First-principles data

Formula	Space group	System	Method	Remark	Result
Zr2Zn3	Fdd2	-	r²SCAN	-	average DOS within approximately ±0.2 eV of the Fermi level 0.871 states/eV per atom
Mg15ReC24	Cm	-	MS1	doubtful: the moment doesn't fit the electron count, so bands are partly filled on this k-mesh	largest local magnetic moment (spin contribution) 0.366 Bohr magnetons
Co2Al5	P63/mmc	Al-site Ru (Ru_Al) (next to 6 Al and 6 Co), sublattice concentration 1/20	r²SCAN	-	a 7.568 Å; c-axis length 7.646 Å; average distance from the dopant site to its 12 nearest neighbors 2.554 Å; per-atom volume change ΔV/V_0 0.495 %
W2SnS5Te	Cm	-	rVV10	-	minimum optical phonon frequency ω_min at the Γ point (imaginary modes negative) 47.56 cm-1